DFT results

## Sr4AuGa (P4/mmm)
DFT-PBEsol results
DOS near E_F (about ±0.2 eV): 0.913 states/eV per atom

## Y3CBi (P6_3/mmc)
r²SCAN+SOC results
DOS near E_F (about ±0.2 eV): 0.983 states/eV per atom

## Au3InGaSb (P2_1/m), (001) slab, 8.1 Å thick film
HSEsol results
DOS near E_F (about ±0.2 eV): 0.260 states/eV per atom

## NbMo2SSe5 (Cm), two-dimensional crystal, 1L nanosheet
HSE06+D3(BJ) results
DOS near E_F (about ±0.2 eV): 0.263 states/eV per atom

## η-Mn3N2 (I4/mmm), (110) surface, 5.9 Å film
DFT (r2SCAN) results
remark: not the ground state
DOS near E_F (about ±0.2 eV): 0.540 states/eV per atom
near-E_F spin polarization: 11.01 %
maximum local spin moment: 3.558 μ_B

## Ra2SrPtO6 (Fm-3m)
DFT (r2SCAN) results
DOS near E_F (about ±0.2 eV): 1.035 states/eV per atom

## Hf3Se (Cmcm), (010) slab, 10.2 Å thick film
N12 results
DOS near E_F (about ±0.2 eV): 1.127 states/eV per atom

## Cu3In (I4/mmm), (100) slab, 5.7 Å thick film
hybrid DFT (HSE06) results
remark: doubtful
DOS near E_F (about ±0.2 eV): 0.278 states/eV per atom

## ZrRuAl (P-62m)
r²SCAN+SOC results
DOS near E_F (about ±0.2 eV): 0.708 states/eV per atom

## TiSnS2Se2 (Imm2), (110) slab, 5.1 Å thick film
optB88-vdW results
DOS near E_F (about ±0.2 eV): 0.269 states/eV per atom

## MnPt3 (P6_3/mmc), (0001) slab, 4.5 Å thick film
DFT-PBEsol results
DOS near E_F (about ±0.2 eV): 1.145 states/eV per atom
near-E_F spin polarization: 5.60 %
maximum local spin moment: 4.013 μ_B

## VNiGa (I4mm), (110) slab, 7.5 Å thick film
DFT-PBEsol results
DOS near E_F (about ±0.2 eV): 0.964 states/eV per atom

## ScRu2Ga2 (P4/mbm)
mBEEF results
DOS near E_F (about ±0.2 eV): 0.341 states/eV per atom

## V3PtN (C2/m), (100) slab, 13.2 Å thick film
r²SCAN+SOC results
DOS near E_F (about ±0.2 eV): 0.817 states/eV per atom

## Fe2Ni7 (P-31m), (0001) slab, 12.0 Å thick film
DFT (r2SCAN) results
DOS near E_F (about ±0.2 eV): 0.857 states/eV per atom
near-E_F spin polarization: -67.21 %
maximum local spin moment: 3.027 μ_B

## Sc3Mo4 (I4/mmm)
optB88-vdW results
DOS near E_F (about ±0.2 eV): 0.967 states/eV per atom

## Pd2NiSn4 (R-3m), (10-11) surface, 7.2 Å film
hybrid DFT (HSE06) results
DOS near E_F (about ±0.2 eV): 0.360 states/eV per atom

## Fe5B2 (Cmmm), (100) surface, 4.3 Å film
DFT (r2SCAN) results
DOS near E_F (about ±0.2 eV): 0.703 states/eV per atom
near-E_F spin polarization: -50.83 %
maximum local spin moment: 3.249 μ_B

## Li3In2 (R-3m), (10-11) surface, 11.7 Å film
DFT (r2SCAN) results
DOS near E_F (about ±0.2 eV): 0.291 states/eV per atom

## Nb6Cu7 (R-3m), (10-11) slab, 12.6 Å thick film
r²SCAN+SOC results
DOS near E_F (about ±0.2 eV): 0.904 states/eV per atom

## Ca3CuIn3Si2 (P-62m), (10-10) surface, 6.2 Å film
DFT-PBEsol results
DOS near E_F (about ±0.2 eV): 0.867 states/eV per atom

## LaPdGaAl2, (100) surface slab, film thickness ca. 9 Å, Miller indices {100} referred to the underlying tetragonal lattice
DFT (r2SCAN) results
DOS near E_F (about ±0.2 eV): 0.626 states/eV per atom

## BaCu2Si (Pmmn), (010) slab, 13.1 Å thick film
vdW-DF3-opt2 results
DOS near E_F (about ±0.2 eV): 0.399 states/eV per atom

## CaPd4P2 (P4_2/mnm), (001) slab, 5.5 Å thick film
hybrid DFT (HSE06) results
remark: doubtful
DOS near E_F (about ±0.2 eV): 0.570 states/eV per atom

## Pd2CuAl3 (P4/mmm)
rev-vdW-DF2 results
DOS near E_F (about ±0.2 eV): 0.281 states/eV per atom

## TaNb2Ge2 (P4/mbm)
MS0 results
DOS near E_F (about ±0.2 eV): 0.551 states/eV per atom

## Ti6Bi2N (P-3m1), (0001) slab, 19.2 Å thick film
vdW-DF2 results
DOS near E_F (about ±0.2 eV): 1.272 states/eV per atom

## CaPd3Au2 (R-3m), (0001) slab, 14.0 Å thick film
AM05 results
DOS near E_F (about ±0.2 eV): 0.486 states/eV per atom

## La3P2S (P-3m1), (11-20) slab, 6.3 Å thick film
TM results
DOS near E_F (about ±0.2 eV): 0.461 states/eV per atom

## ScPt3Al2 (P6_3/mmc), (10-10) slab, 7.4 Å thick film
GAM results
DOS near E_F (about ±0.2 eV): 0.694 states/eV per atom

## W3Mo2 (Fmmm)
optB88-vdW results
DOS near E_F (about ±0.2 eV): 0.552 states/eV per atom

## SrAg3Ga2 (C2/m), (110) surface, 12.4 Å film
DFT (r2SCAN) results
DOS near E_F (about ±0.2 eV): 0.476 states/eV per atom